DFT results

[r²SCAN+rVV10] C16H38Cl2CuN6O8 in P-1: number of electrons in occupied 2p states per N atom = 3.5, centre of gravity of the occupied N 2p states with respect to the top of the valence band = -5.54 eV, number of electrons in occupied 1s states per H atom = 0.7, centre of gravity of the occupied H 1s states with respect to the top of the valence band = -5.71 eV, number of electrons in occupied 3d states per Cu atom = 9.4, centre of gravity of the occupied Cu 3d states with respect to the top of the valence band = -2.55 eV
[r²SCAN] BaIn4Ga3 in P4/mmm: interband part of Im ε(ω) at a photon energy of 3 eV = 17, interband part of Im ε(ω) at a photon energy of 5 eV = 3.3
[r²SCAN+U] Bi2CoRhO6 in P21/c: magnitude of the Co quadrupole coupling constant = 102 MHz, highest NQR transition frequency for Co = 21.8 MHz, Vzz(Rh) = -2.67 ×10²¹ V/m², EFG asymmetry (Rh) = 0.73
[r²SCAN+U] NaV2O4 in Pmmn: stiffness coefficient c11 = 248 GPa, stiffness coefficient c12 = 18.5 GPa, stiffness coefficient c13 = 79.7 GPa, stiffness coefficient c22 = 107 GPa, stiffness coefficient c23 = 24.0 GPa, stiffness coefficient c33 = 269 GPa